LiCaSn in P-6m2, No. 187; r2SCAN meta-GGA; bulk modulus: 35 GPa
SbN2Te2 in C2/m, No. 12; r2SCAN+rVV10; volume per atom: 30 Å³/atom
C5H9NO5Rh in P-1, No. 2; r2SCAN+rVV10; electric field gradient (EFG) V_zz at nitrogen nuclei: -7.23 ×10²¹ V/m²; asymmetry parameter of the electric field gradient at N: 0.08; unsigned quadrupole coupling constant (QCC) of N: 3.58 MHz; frequency of the uppermost N NQR line: 2.76 MHz; electric field gradient (EFG) V_zz at rhodium nuclei: -7.86 ×10²¹ V/m²; asymmetry parameter of the electric field gradient at Rh: 0.04
CuZnP4O12 in C2/c, No. 15; r2SCAN meta-GGA; shear modulus of elasticity: 35.4 GPa; E-modulus: 90.3 GPa; Poisson's ratio (μ): 0.28; theoretical density: 3.50 g cm⁻³; bulk modulus −V(∂P/∂V): 62.9 GPa; universal anisotropy factor A_U: 0.55
YGaCl4 in C2/c; r2SCAN+rVV10; distance to the convex hull: 80 meV/atom; E_coh: 4.14 eV per atom; theoretical density: 2.92 g cm⁻³
Y6Pt2AsSe3 in C2/m, No. 12; r2SCAN meta-GGA; 4d orbital population per Y atom (occupied states): 2.0; occupied Y 4d band center relative to the Fermi level: -3.07 eV; 5d orbital population per Pt atom (occupied states): 9.0; occupied Pt 5d band center relative to the Fermi level: -3.62 eV; 4s orbital population per As atom (occupied states): 1.5; occupied As 4s band center relative to the Fermi level: -11.10 eV
BaAuTeF in P4/nmm, No. 129; r2SCAN+rVV10; enthalpy of formation: -2.1 eV per atom
CaZn2TcN4 in Pmn2_1, No. 31; r2SCAN meta-GGA; theoretical minimum direct energy gap: 0.52 eV